DFT results

Crystal  Symmetry  Functional  Result
C17H17N3OS  P-1  r2SCAN+rVV10  computed energy gap 2.26 eV
tetragonal Ir9 Pt1 V2  No. 123  r²SCAN  Im ε_inter at ħω = 3 eV 24; Im ε_inter at ħω = 5 eV 8.3
orthorhombic Mg5 P1 Rh6  No. 71  r²SCAN  Im ε_inter at ħω = 0.5 eV 45; Im ε_inter at ħω = 0.75 eV 32; Im ε_inter at ħω = 1 eV 29; Im ε_inter at ħω = 1.25 eV 21; Im ε_inter at ħω = 1.5 eV 20; Im ε_inter at ħω = 2 eV 16
tetragonal Pt14 Ti1 V1  No. 123  r²SCAN  ΔEf -0.40 eV per atom
cubic Rh7 Sc4 Si6  No. 229  r²SCAN  ħω_p 2.82 eV; rms band velocity at the Fermi level 3.09 ×10⁵ m/s; product of resistivity and mean free path 20.4 ×10⁻¹⁶ Ω m²
tetragonal Nb1 Ru1 Ta4  No. 123  r²SCAN  Im ε_inter at ħω = 3 eV 18; Im ε_inter at ħω = 5 eV 16
tetragonal Ag4 In1 La5  No. 123  r²SCAN  ΔEf -0.34 eV per atom
triclinic C22H4F10N4O2  No. 2  r2SCAN+rVV10 shifted to the HSE06 gap  long-wavelength refractive index 1.90; ε_inf 3.62; index of refraction at 589 nm 2.03; static electronic birefringence 0.768; birefringence value (Δn) at λ = 589 nm 1.001; direct-transition absorption onset at α = 1 × 10⁴ cm⁻¹ 3.35 eV